Computed values

crystal & space group & system & functional & remark & result \\
\hline
SiCl$_{4}$ + Si$_{2}$H$_{6}$ → SiHCl$_{3}$ + SiH$_{3}$SiH$_{2}$Cl (gas-phase ligand exchange) & - & - & ωB97M-V//ωB97X-D3(BJ) & - & κ$_{Eckart}$ (highest TS, 100 °C) 1; κ$_{Eckart}$ (highest TS, 200 °C) 1; κ$_{Eckart}$ (highest TS, 300 °C) 1; κ$_{Eckart}$ (highest TS, 400 °C) 1 \\
4H-SiC(000$\bar{1}$):H surface & - & neutral Ga atom on Si's site, cell area 0.98 nm² & r²SCAN+rVV10 & this method missed its lab check; a state is metallic, and so sensitive to the k-mesh & segregation energy from the sixth atomic layer to the second atomic layer (negative if favourable) 0.13 eV; segregation energy from the sixth atomic layer to the fourth atomic layer (negative if favourable) 0.02 eV \\
thermal atomic layer deposition of Ru on Ru(0001) from Ru(PF$_{3}$)$_{5}$ and CH$_{3}$CH$_{2}$OH, with Ru(PF$_{3}$)$_{5}$ dosed first & - & doses: 10 Pa for 2 s then 100 Pa for 10 s, with 5 s purges & a mean-field microkinetic model on rev-vdW-DF2 (worse than guessing on published processes) & this model missed its lab check; no growth of Ru, with solid C favoured; that may be false, as this functional puts deposition too far uphill & net Ru GPC at 100 °C 0.00 atoms/nm²; net Ru GPC at 200 °C 0.00 atoms/nm²; net Ru GPC at 300 °C 0.00 atoms/nm²; net Ru GPC at 400 °C 0.00 atoms/nm² \\
loss of a C atom from CCF* to the Ir(111) surface, leaving CF* + C* & - & - & r²SCAN+rVV10//rev-vdW-DF2 & not checked against measurements & surface reaction energy ΔE, each adsorbate in its own cell -1.18 eV \\
oxygen vacancy near the a-Al$_{2}$O$_{3}$/a-InGaZn$_{4}$O$_{7}$ interface & - & 6.4 Å into the amorphous InGaZn4O7 from interface 1, total charge +1, reaction: H in the O vacancy → the vacancy + H on a nearby anion & HISS & one path at one site in one model; not checked against measurements & forward reaction barrier 1.10 eV \\
orthorhombic ordered Hf$_{0.5}$Zr$_{0.5}$O$_{2}$ & Cmmm, orthorhombic & Au$_\text{Hf}$ defect & G0W0 from r²SCAN + r²SCAN relaxation energies & spin-orbit coupling matters here, and is left out; less sure for a partly filled d or f shell; a charge may not be stable; the host's gap may be too narrow; not converged with the cell's size; not checked against measurements & (1+/0) donor level above the valence band 1.78 eV; acceptor ionization energy (0/1−) 1.64 eV \\
gas-phase reaction Ta(CH3)3Cl2 → Ta(CH3)2Cl2 + CH3 & - & - & rev-vdW-DF2//PBE0-D3(BJ) & not checked against measurements & molar enthalpy of reaction at 298 K 256.8 kJ/mol \\
reaction Ti(N(CH3)2)2* + H* → Ti(N(CH3)2)* + HN(CH3)2* on Al-terminated γ-TiAl(110) & - & - & r²SCAN+rVV10//rev-vdW-DF2 & this method puts whole depositions too far uphill; the energy of spin polarization is rev-vdW-DF2's; the slab's lower magnetic state isn't used & surface reaction energy ΔE, each adsorbate in its own cell 1.19 eV \\
otherwise bare Si(001)-2×1 & - & band of the Si-H stretch of SiH bonded to three Si (one mode per cell) at the reacting site before the step H* + Cl* → HCl(g) (at neighbouring atoms of two dimers in one row (Si-H and Ge-Cl)), 2.4 nm² surface cell & rev-vdW-DF2 & - & ω$_{harm}$ 2097 cm^-1 \\
Lu-doped wurtzite AlN with Lu on 33.3% of cation sites & - & (0001) film, ε$_{xx}$ = ε$_{yy}$ = +2%, single SQS cell (Al$_{32}$Lu$_{16}$N$_{48}$), single ferroelectric domain & r²SCAN+rVV10 & not checked against measurements & 33 component of the piezoelectric stress tensor e 2.68 C m⁻²; 31 component of the piezoelectric stress tensor e -0.70 C m⁻²; 15 component of the piezoelectric stress tensor e -0.17 C m⁻²; e$_{31}$,f -2.36 C m⁻² \\
amorphous InZnO_x (In/Zn = 1/5) & - & Zn atom (with a share of the trapped electrons; neighbours O at 1.97, 1.99 and 2.00 Å; nearest metal Zn at 2.61 Å; 2.11 Å from the defect) at an O vacancy (charge 0; the missing O was bonded to 4 Zn; nearest metals Zn at 1.4 Å, Zn at 1.7 Å, Zn at 2.1 Å, Zn at 2.5 Å and Zn at 3.6 Å) & r2SCAN & a learned potential made the glass & defect-induced increase in the s-electron population of the atom's sphere 0.06 \\
B3 aluminium phosphide & - & O$_\text{i}$ defect, -2 charge state, 1 × 10²⁰ defects per cm³, excluding phonon scattering by free carriers & HSE06 (partly with r²SCAN force constants) + T-matrix and Boltzmann transport & the same calculation in r2SCAN missed its lab check on dopants that give free carriers; the defect's scattering is probably a little low & decrease in the lattice contribution to the thermal conductivity at room temperature 53 %; increase in inverse thermal conductivity at room temperature 11 m K/kW \\
S substituting for Mo at the coincidence interface of tetragonal MoSi2(110) with bcc Ta(110) & - & substituting on the most open Mo site, one solute atom per 1.06 nm², matched at 3:7 surface cells, rotated by 24.7°, Ta strained by 1.4% and -3.1% & r2SCAN & not checked against measurements; an idealized interface, with no sites tried inside the Ta; the solute relaxes over 1 Å off that site & impurity segregation energy with respect to a substitutional lattice site in bulk MoSi$_{2}$ (negative if bound) -3.04 eV \\
NMe3 adsorbed on bare TiN(100) & - & coverage 0.86 per nm², intact & r²SCAN+rVV10 & - & minimum N-Ti distance between adsorbate N and surface Ti 2.45 angstrom; largest change in C-N bond length on adsorption 0.020 angstrom \\
amorphous HfO2 with 6.7 OH per nm² & - & reaction OH* + EtOH → OEt* + H2O (EtOH = ethanol), 1.19 nm² cell, gas at 10 Pa & transition-state theory on r²SCAN+rVV10 & this method missed its lab check on sticking probabilities; one patch of a glass that a learned potential made & k$_{B}$ T² d ln k/dT for the reaction from the adsorbed state at 250 °C 0.46 eV; log10(A / s⁻¹) for the reaction from the adsorbed state at 250 °C 13.0; base-10 logarithm of the unimolecular rate constant from the adsorbed state in s⁻¹ at 250 °C 8.6; log10(k$_{rev}$/s⁻¹) at 250 °C 9.7; log10 of the fraction of impinging molecules that react at 250 °C -0.3 \\
Ti(NMe2)4 adsorbed on bare monoclinic ZrO2(-111) & - & undissociated, 0.75 molecules/nm² & r²SCAN+rVV10 & - & E$_{def}$,surf 1.34 eV; adsorbate deformation energy 2.89 eV; interaction energy of the deformed adsorbate and surface -7.25 eV; E$_{ads}$,nl (nonlocal dispersion part of the adsorption energy) -1.13 eV \\
amorphous In-Ga-Zn oxide (In:Ga:Zn = 1:3:2) & - & Ga atom (neighbours O at 1.85, 1.86, 1.86 and 1.91 Å; nearest metal In at 3.12 Å; 4.57 Å from the defect) at an O vacancy (charge +1; the missing O was bonded to 2 In and 2 Zn; nearest metals In at 2.0 Å, Zn at 2.1 Å, Zn at 2.3 Å, In at 2.8 Å and Zn at 3.2 Å) & r2SCAN & not checked against measurements; a learned potential made the glass; this method's Ga and In couplings were 30 to 70% too small in two measured radicals; the isotropic part lacks core polarization; this form is never the stable one in HSE06 & ⁶⁹Ga Fermi-contact hyperfine constant 141 MHz; principal value of A(⁶⁹Ga) with the smallest magnitude 136 MHz; ⁶⁹Ga hyperfine coupling A$_{yy}$ (intermediate-magnitude principal value) 136 MHz; principal ⁶⁹Ga HFCC (largest in magnitude) 152 MHz \\
a Ga vacancy with added 3 H near the interface of amorphous HfO2 on amorphous InGa3Zn2O8 & - & 3.0 Å into the amorphous InGa3Zn2O8 from interface 1 & r2SCAN & one site in one model; includes a wider rearrangement of the stack; not checked against measurements & energy required to remove 3 H as free atoms, with the charge staying at 0 12.44 eV; E$_{bind}$(3 H) referenced to free atoms, positive for binding, at E$_{F}$ = midgap of a-InGa$_{3}$Zn$_{2}$O$_{8}$ 12.44 eV; total detachment energy of 3 H to free atoms, Fermi level at the conduction band edge of amorphous InGa$_{3}$Zn$_{2}$O$_{8}$ 11.17 eV \\
monoclinic InGaZnO$_{4}$ (IGZO) & P2/m, monoclinic & nearest-neighbor V$_\text{O}$–V$_\text{Ga}$ pair, Ga and Zn ordered in rows, charge 0, spin 1/2, on the O site with 2 Ga and 2 Zn at a mean 1.99 Å, about C1 symmetry, nucleus: Ga with 5 O at 1.88 to 2.12 Å, 3.86 Å from the atom with the most spin & HSE06 & the isotropic part lacks core polarization & gallium-69 contact hyperfine constant -11.1 MHz; ⁶⁹Ga anisotropic hyperfine parameter b (A∥ = a + 2b) 1.45 MHz \\
HBr adsorbed on fluorinated α-Al2O3(0001), with 15.3 bridging F per nm² & - & coverage 0.73 per nm², intact & rev-vdW-DF2//r²SCAN+rVV10 & not checked against measurements & adsorption energy (negative if bound) -0.13 eV \\
amorphous SiO$_{2}$ with 4.1 OH/nm² & - & reaction [C4H9O3P]H* + MoO2Cl2 → [C4H9O3P]MoO2Cl* + HCl at a full inhibitor layer of butylphosphonic acid (bound by BuPO3H2 + OH* → PC4H10O3* + H2O; 3.4 per nm²), 10 Pa gas pressure, 1.45 nm² cell & transition-state theory on r²SCAN+rVV10 & not checked against measurements; a chelated product may be lower; one patch of a glass that a learned potential made; the slab has a lower form; with estimated vibrations & log10 of the net rate per site in s⁻¹ at 250 °C, ignoring competing reactions 3.3; log10 of the net rate per site in s⁻¹ at 400 °C, ignoring competing reactions 2.6; log10 of the net rate per site in s⁻¹ at 550 °C, ignoring competing reactions 2.1 \\
wurtzite AlN with Gd on 8.33% of the cation sites & - & (0001) film at +2% biaxial strain, one quasi-random Al44Gd4N48 cell, single domain & PBEsol & the same calculation in r2SCAN+rVV10 missed its lab check & d$_{33}$,f along the film normal 8.27 pm/V \\
diamond-cubic germanium & Fd$\bar{3}$m, cubic & Sb$_\text{Ge}$ defect, lowest formation energy configuration for each q & DD-r²SCAN & - & isotropic elastic dipole in charge state +1 with the Fermi level at the VBM (positive for lattice expansion) 5.9 eV \\
Sc4BCl6 & Pbam & r2SCAN structure, axes c < a < b & HSE06 + Boltzmann transport with a constant mean free path & the same calculation in r2SCAN missed its lab check; so anisotropic that a polycrystal's value can lie far from the mean & single-band carrier concentration at 295 K from the absolute value of the mean R$_{H}$ 0.0512 ×10²² cm⁻³ \\